Calculated properties

1. F-terminated α-cristobalite SiO2(101) (4.9 F nm⁻²), etch step (*O)2SiF2 + COF2(g) → (*O)SiF3 + *OCOF (COF2 breaking the Si-O back bond; once the site has reacted with 1 HF), 1.63 nm² supercell: r2SCAN+rVV10 length of the new Si-F bond in the product 1.58 Å, length of the new O-C bond in the product 1.33 Å
2. H-terminated Si(100)-(2×1), one H per dimer atom, etch step (*Si)2Si(OH)2 + HF(g) → (*Si)SiF(OH)2 + *SiH (HF breaking the Si-Si back bond; once the site has reacted with 1 H2O), surface unit cell of 1.18 nm²: r2SCAN+rVV10 length of the new Si-F bond in the product 1.61 Å, length of the new Si-H bond in the product 1.49 Å